compound & space group & case & theory & remark & result & experiment \\
\hline
MoSeTe & - & sheet & DFT (r2SCAN) & - & mean distance to the nearest neighbour 2.611 Å; height between the outermost atoms 3.537 Å; lattice constant a 3.405 Å; mean distance from the Mo site to its 6 nearest neighbours 2.647 Å & - \\
AlB2-type Ga$_{2}$Ba & - & - & DFT (PBEsol) & - & formation energy -0.48 eV/atom & - \\
monoclinic ordered Hf$_{0.5}$Ti$_{0.5}$Si & P2$_{1}$/m & +1.6% (001) biaxial strain, out-of-plane dimension fixed & DFT (PBEsol) & doubtful & energy relative to the unstrained cell 8.839 meV/atom & - \\
rhombohedral Zr$_{3}$SiO$_{8}$ & R$\bar{3}$m & - & DFT (PBEsol) & - & formation energy -3.06 eV/atom & - \\
rhombohedral ordered AlP$_{0.5}$As$_{0.5}$ & R3m & cell parameters taken from Ga$_{2}$PAs & DFT (PBE) & - & mean distance to the nearest neighbour 2.413 Å; mean distance from the Al site to its 4 nearest neighbours 2.436 Å & - \\
rhombohedral Nb$_{2}$Ti$_{3}$N$_{5}$ & R$\bar{3}$m & at 12 gigapascals & DFT (PBE) & - & volume 9.7 Å³/atom & - \\
wurtzite ZnS & P6$_{3}$mc & initially wurtzite & PET-OMat-S+D3(BJ) (machine-learned potential) & - & formation energy -0.87 eV/atom & ZnS (phase not stated): formation enthalpy -48.5 kcal/mol (298 K) \\
hexagonal close-packed Ni & - & - & DFT (PBEsol) & - & density 9.379 g/cm³; mean distance to the nearest neighbour 2.443 Å; lattice constant a 2.443 Å; lattice constant c 4.022 Å; mean distance from the Ni site to its 12 nearest neighbours 2.449 Å & a = 2.5, c = 4.09 Å (α, hcp); Ni (fcc, Fm-3m): density 8.9 g/cm³ (298 K) \\
ordered SnS$_{1.5}$Se$_{0.5}$ & - & 2D slab, cell parameters taken from Mo$_{2}$S$_{3}$Se & HSEsol & - & computed band gap 0.00 eV & - \\
trigonal ordered Sc$_{0.5}$Al$_{0.5}$N & P3m1 & at 20 gigapascals & DFT (PBEsol) & - & lowest optical phonon at the zone centre (negative if imaginary) 189.1 cm⁻¹; mean electronic relative permittivity 6.184; long-wavelength refractive index (mean over directions) 2.487; birefringence (extraordinary less ordinary index) 0.131 & - \\
α-Co & - & +1.6% (0001) biaxial strain & AM05 & - & lowest optical phonon at the zone centre (negative if imaginary) 162.6 cm⁻¹ & - \\
orthorhombic Al$_{4}$TiNi$_{2}$Co & Pmmm & - & DFT (PBEsol) & - & density 5.403 g/cm³; mean distance to the nearest neighbour 2.500 Å; lattice constant a 2.896 Å; lattice constant b 5.862 Å; lattice constant c 6.012 Å; mean distance from the Ti site to its 8 nearest neighbours 2.656 Å & - \\
ZrAsBr & - & 2D slab, biaxial strain ε$_{∥}$ = +4% & DFT (PBEsol) & - & lowest optical phonon at the zone centre (negative if imaginary) 85.72 cm⁻¹ & - \\
C49 ZrSi$_{2}$ & - & -1% (001) biaxial strain & revPBE & - & density of states within about 0.2 eV of the Fermi level 0.207 states/eV per atom & - \\
LaY3O6 & R-3 & R3 order with 12% unlike pairs & DFT (PBEsol) & - & volume 14.9 Å³/atom & - \\
tetragonal NbTa$_{2}$K$_{3}$O$_{9}$ & P4/mmm & - & MACE-MPA-0 (machine-learned potential) & - & shear modulus (Hill average) 108.8 GPa; Young's modulus (Hill average) 269.0 GPa; elastic constant C11 362.1 GPa; elastic constant C12 73.44 GPa; elastic constant C13 72.92 GPa; elastic constant C33 363.5 GPa & - \\